When Sb on Te's site in alpha-GeTe (R3m) is calculated with HSE, the (0/-1) acceptor level above the valence band is 0.00 eV and the (0/-1) acceptor level below the conduction band is 0.73 eV.

When O replacing N in chalcopyrite SnZnN2 (I-42d) is calculated with HSE, the (+1/0) donor level above the valence band is 1.17 eV and the (+1/0) donor level below the conduction band is 0.00 eV.

When Sm replacing Ag in fischesserite (AuAg3Se2) is calculated with r2SCAN with HSE06 band edges (remark: further charges may be stable; 4f levels left out), the (+2/+1) double donor level above the valence band is 0.86 eV, the (+2/+1) double donor level below the conduction band is 0.03 eV, the (+1/0) donor level above the valence band is 0.88 eV and the (+1/0) donor level below the conduction band is 0.01 eV.

We ran HSE on Zr on La's site next to a vacancy of La in hexagonal La2O3 (P-3m1) (remark: the host may rearrange around Zr_La–v_La(0)) and found that its (0/-2) transition level above the valence band is 1.66 eV and its (0/-2) transition level below the conduction band is 3.65 eV.

When a Na–vacancy defect pair (Na_Zn–V_S) in zinc-blende ZnS is calculated with r²SCAN, the (+1/-1) transition level above the valence band is 1.45 eV.

When F on O's site in beta-V2O5 (P21/m) (site 2e at 0.68 0.25 0.0) is calculated with HSE (remark: further charges may be stable), the (+1/0) donor level above the valence band is 2.07 eV and the (+1/0) donor level below the conduction band is 0.82 eV.

When F replacing O in K4Nb8SiO34P4 (P-4m2) (2g site at (0, 0.5, 0.75)) is calculated with r2SCAN with HSE06 band edges (remark: By its imaginary polar vibration the perfect crystal would distort at 0 K, and these numbers are for the undistorted form), the (+1/0) donor level above the valence band is 3.48 eV and the (+1/0) donor level below the conduction band is 0.00 eV.

We ran r²SCAN on a S-vacancy complex (S_Si–V_Si) in Si and found that its (+1/0) donor level above the valence band is 0.34 eV and its (0/-1) acceptor level above the valence band is 0.82 eV.

When N on O's site in Ba2TiO4 (P21/c) (site 4e at 0.28 0.01 0.57) is calculated with r2SCAN with HSE06 band edges (remark: further charges may be stable), the (0/-1) acceptor level above the valence band is 2.54 eV and the (0/-1) acceptor level below the conduction band is 3.20 eV.

When H at an interstitial site in Sc2ZnO4 (Fd-3m) is calculated with r2SCAN with HSE06 band edges, the (+1/-1) transition level above the valence band is 4.03 eV and the (+1/-1) transition level below the conduction band is 0.85 eV.

We ran HSE on Cr on In's site in InAsS4 (I-4) and found that its (+1/0) donor level above the valence band is 0.50 eV, its (+1/0) donor level below the conduction band is 2.44 eV, its (0/-1) acceptor level above the valence band is 1.62 eV and its (0/-1) acceptor level below the conduction band is 1.32 eV.

When P replacing C in antifluorite Be2C is calculated with HSE, the (+1/0) donor level above the valence band is 1.89 eV and the (+1/0) donor level below the conduction band is 0.02 eV.